[r²SCAN] Ir12Ga12Ge16H (R-3m, #166), no spin: density = 10.73 g/cm³, cohesive energy = 4.86 eV/atom, states at Fermi level = 0.233 per eV per atom
[r²SCAN+rVV10] MnMo17S36 (Amm2): density = 4.85 g/cm³, energy above competing phases = 30 meV/atom, cohesive energy = 4.96 eV/atom
[r²SCAN] TiAlSn (P4/nmm, #129): density = 5.53 g/cm³, energy above competing phases = 57 meV/atom, cohesive energy = 4.15 eV/atom, states at Fermi level = 0.61 per eV per atom
[r²SCAN] BeSiN2 (Pna2_1, #33): density = 3.19 g/cm³, energy above competing phases = 26 meV/atom, cohesive energy = 5.88 eV/atom; vs measured: BeSiN2 (wurtzite, P63mc): density 3.24 g/cm³ (calculated from lattice parameters, X-ray)
[r²SCAN+rVV10] Sr2IrAl (R3m, #160): density = 5.02 g/cm³, energy above competing phases = 58 meV/atom, cohesive energy = 4.26 eV/atom, states at Fermi level = 0.62 per eV per atom
[r²SCAN+U+rVV10] CuNb2O6 (P21/c): density = 5.60 g/cm³, energy above competing phases = 35 meV/atom; vs measured: CuNb2O6 (phase not stated): density 5.6 g/cm³
[r²SCAN] Hf4ZnC2Bi2 (R3m, #160): density = 11.42 g/cm³, energy above competing phases = 41 meV/atom, cohesive energy = 5.81 eV/atom, states at Fermi level = 0.33 per eV per atom
[r²SCAN] CoNiBeGe (F-43m, #216): density = 7.92 g/cm³, energy above competing phases = 54 meV/atom, cohesive energy = 4.50 eV/atom, states at Fermi level = 0.22 per eV per atom
[r²SCAN] LiMg2Ni3Al2 (P4/mmm, #123): density = 4.13 g/cm³, cohesive energy = 3.65 eV/atom, states at Fermi level = 0.467 per eV per atom
[r²SCAN] KNi8Be4P3 (P4/mmm, #123): density = 5.42 g/cm³, energy above competing phases = 64 meV/atom, cohesive energy = 4.42 eV/atom, states at Fermi level = 0.39 per eV per atom
[r²SCAN] Al8NbMo3N16H8 (P-3m1, #164): density = 3.60 g/cm³, energy above competing phases = 72 meV/atom, cohesive energy = 5.07 eV/atom, states at Fermi level = 0.10 per eV per atom
[r²SCAN+U] Cu2Mg5NiO8 (P4/mmm, #123): density = 4.88 g/cm³, energy above competing phases = 49 meV/atom, states at Fermi level = 0.11 per eV per atom
[r²SCAN] Ni8Al15SiO32 (Cmm2, #35): density = 4.53 g/cm³, energy above competing phases = 65 meV/atom, cohesive energy = 5.97 eV/atom, states at Fermi level = 0.10 per eV per atom
[r²SCANh] Ag8ReP7N16 (P-4, #81): density = 6.79 g/cm³
[r²SCAN] TaNiBe (P4/nmm, #129): density = 11.23 g/cm³, energy above competing phases = 180 meV/atom, cohesive energy = 5.66 eV/atom, states at Fermi level = 0.78 per eV per atom
[r²SCAN] Nb2GaC MAX phase: density = 7.69 g/cm³, energy above competing phases = -16 meV/atom, cohesive energy = 6.43 eV/atom, states at Fermi level = 0.43 per eV per atom; vs measured: density 7.73 g/cm³
[r²SCAN] Y4AlO6(AsO4) (Cc, #9): density = 4.57 g/cm³, energy above competing phases = 57 meV/atom, cohesive energy = 6.48 eV/atom
[HSE] Ga7RhO12 (P-1): density = 6.11 g/cm³, energy above competing phases = -1 meV/atom
[r²SCAN] CeTi4C2O4 (P2/m, #10): density = 5.36 g/cm³, cohesive energy = 6.90 eV/atom, states at Fermi level = 0.43 per eV per atom
[r²SCAN] ScAl3C3 (R3m, #160): density = 3.30 g/cm³, energy above competing phases = 27 meV/atom, cohesive energy = 5.84 eV/atom
[LDA] AuAl (P2_1/m, #11): density = 11.19 g/cm³, energy above competing phases = 55 meV/atom, states at Fermi level = 0.23 per eV per atom; vs measured: AuAl (distorted MnP (B31) type, P21/m): density 11 g/cm³ (X-ray density, Guinier X-ray diffraction)
[GGA-PBEsol] Ba2Pt9Si5Sb (C2, #5): density = 11.23 g/cm³, energy above competing phases = 82 meV/atom, states at Fermi level = 0.23 per eV per atom
[r²SCAN] Ba2ZnSF4 (Amm2): density = 5.17 g/cm³, energy above competing phases = 121 meV/atom, cohesive energy = 4.76 eV/atom
[r²SCAN+rVV10] MgS5Cl4 (P1, #1): density = 2.12 g/cm³, energy above competing phases = 80 meV/atom, cohesive energy = 2.92 eV/atom